1. Co2NiCuAl2In2 (space group Pmm2), 1 + 1 superlattice: AM05 magnetic moment 0.03 μB per atom